| crystal | symmetry | method | remark | volume per atom [A^3/atom] |
|---|---|---|---|---|
| Pb3CdSnTe5 | Cm | DFT (r2SCAN) | - | 32.9 |
| RbKGe2H6 | Pm | DFT (PBEsol) | - | 17.0 |
| monoclinic Ti$_{2}$Ag$_{2}$Sc$_{2}$Se$_{7}$S | Cm, monoclinic | DFT (PBEsol) | - | 22.5 |
| CdSn3Se4 | R-3m | DFT (PBEsol) | - | 25.3 |
| monoclinic Na$_{5}$HF$_{4}$ | C2/m, monoclinic | DFT (r2SCAN) | - | 12.2 |
| monoclinic In$_{3}$AsSb$_{2}$ | C2/m, monoclinic | DFT (PBEsol) | - | 26.1 |
| orthorhombic Ti$_{2}$ZrGeO$_{8}$ | Cmm2, orthorhombic | r²SCAN+rVV10 | - | 10.7 |
| monoclinic ordered Sn$_{0.5}$Ge$_{0.5}$ | Cm, monoclinic | GFN1-xTB (tight binding) | - | 28.2 |
| V3Rh2Pt | P4/mmm | r²SCAN+rVV10+SOC | - | 13.5 |
| cubic Co$_{3}$CdO$_{4}$ | Pm$\bar{3}$m, cubic | PET-OMat-S (machine-learned potential) | not the ground state | 11.1 |
| triclinic Ga$_{3}$Al$_{5}$In$_{4}$P$_{6}$As$_{6}$ | P1, triclinic | PET-OMAD-S+D3(BJ) (machine-learned potential) | - | 22.5 |
| monoclinic In$_{2}$Ag$_{2}$TeSe$_{3}$ | C2, monoclinic | DFT (r2SCAN) | - | 29.5 |